Simulation summary

formula; symmetry; system; measured; functional; remark; result
β′-TiNi₂Al; -; -; -; PBE+SOC; -; "density of states within about 0.2 eV of the Fermi level 0.854 states/eV per atom; mean Fermi velocity 3.023 10⁵ m/s"
Pt₂CuAl₆; I4/mmm; (001) in-plane biaxial strain of +0.75%; -; EAM (force field); without LO-TO splitting; top optical phonon 287 cm⁻¹
ordered InSe₀.₅S₀.₅; -; two-dimensional (2D) nanosheet; -; DFT-PBEsol; doubtful; ionization potential 6.1 eV
WSnC₂; P3m1; -; -; DFT-PBEsol; -; "density of states within about 0.2 eV of the Fermi level 0.256 states/eV per atom; mean Fermi velocity 5.177 10⁵ m/s"
Al; Fm3̄m; fcc (A1) input geometry; a = 4.05 Å, density 2.7 g/cm³ (cast); DFT-PBE; -; "lattice constant a 4.035 Å; density 2.728 g/cm³; mean distance to the nearest neighbour 2.853 Å; shortest distance from Al to another atom 2.853 Å"
La₃AlB; Pm3̄m; -; -; MS2; -; density of states within about 0.2 eV of the Fermi level 0.987 states/eV per atom
GaInB2As4; P4/mmm; -; -; DFT-PBEsol; -; volume 17 Å³ per atom
ordered Cd₀.₅Zn₀.₅Cl₂; -; two-dimensional (2D) nanosheet; -; DFT-PBE; without LO-TO splitting; top optical phonon 245 cm⁻¹